First-principles data

Within r2SCAN+rVV10, Cu$_{2}$Te$_{2}$Se$_{5}$ (space group C2/m) is found to have a states at the Fermi level per eV per atom of its element (Cu 3d) of 0.19, a states at the Fermi level per eV per atom of its element (Te 5s) of 0.006, a states at the Fermi level per eV per atom of its element (Te 5p) of 0.13 and a states at the Fermi level per eV per atom of its element (Se 4p) of 0.19.
MgSc2Se3 (space group Immm) was studied in r²SCAN, where its states at the Fermi level per eV per atom of its element (Sc 3d) equals 1.28 and its states at the Fermi level per eV per atom of its element (Se 4p) equals 0.055.
Within r²SCAN, HfTa$_{14}$Nb (space group Cmmm) is found to have a states at the Fermi level per eV per atom of its element (Hf 5d) of 1.11, a states at the Fermi level per eV per atom of its element (Ta 5d) of 1.10 and a states at the Fermi level per eV per atom of its element (Nb 4d) of 0.97.
Within r²SCAN, Nb4CoNi (space group I422) is found to have a states at the Fermi level per eV per atom of its element (Nb 4d) of 1.01, a states at the Fermi level per eV per atom of its element (Co 3d) of 0.59 and a states at the Fermi level per eV per atom of its element (Ni 3d) of 0.44.